Task: estimate the TASK result for monoclinic SrCuNiF6 (strontium copper nickel fluoride) (space group C2, no. 5).
Answer: largest spin moment on one atom 1.798 μB

Q: What does r2SCAN give for the (11-20) surface of hexagonal KCrO2 (potassium chromite) (space group P63/mmc, no. 194) (6.1 Å film) (remark: not the ground state)?
A: The largest spin moment on one atom is 2.576 μB.

Task: estimate the TM result for the neutral H_i defect in cubic Fr2AgSbCl6 (space group Fm-3m, no. 225) (30-atom cell) (remark: doubtful: differences from other cells or methods may come from unequal k-meshes, smearings or other settings).
Answer: largest spin moment on one atom 0.366 μB

Task: estimate the r2SCAN+rVV10 result for CuZnP2O7 (space group C2).
Answer: largest spin moment on one atom 0.740 μB

Task: estimate the HSE06 result for the (100) surface of orthorhombic BaCoO3 (barium cobaltate) (space group Cmcm, no. 63) (8.5 Å film).
Answer: largest spin moment on one atom 2.199 μB

Task: estimate the r2SCAN result for the (100) surface of trirutile nickel tantalate (9.5 Å film).
Answer: largest spin moment on one atom 1.678 μB

Q: What does PBEsol give for the S_F defect in cubic rubidium hexafluorotitanate(IV) (1 in 24) (remark: doubtful: the result may have an error that comes from the set-up or the analysis)?
A: The largest spin moment on one atom is 0.658 μB.

Q: What does HSE06 give for a film with its surfaces parallel to the (110) planes of Mg-Mn-Au compound MgMnAu2 (about 9 Å thick, with Zn for the outermost Mg)?
A: The largest spin moment on one atom is 4.630 μB.

Task: estimate the optB86b-vdW result for tetragonal Mg-Sc-Rh compound Mg3Sc4Rh (space group P4/mmm, no. 123) (remark: doubtful: a missing or small moment may come from starting with too little spin, or none).
Answer: largest spin moment on one atom 0.000 μB

Q: What does HSE06 give for the (100) surface of tetragonal Ba2TbNbO6 (barium terbium niobium oxide) (space group I4/m, no. 87) (11.9 Å film)?
A: The largest spin moment on one atom is 5.875 μB.

Task: estimate the HSE06 result for the C_N defect in orthorhombic Na5MoNO4 (space group Cmcm, no. 63) (1 in 4) (remark: doubtful: differences from other cells or methods may come from unequal k-meshes, smearings or other settings).
Answer: largest spin moment on one atom 0.378 μB

Task: estimate the HSE06+D3(BJ) result for orthorhombic V2TiMoS8 (vanadium titanium molybdenum sulfide) (space group Pmm2, no. 25).
Answer: largest spin moment on one atom 1.038 μB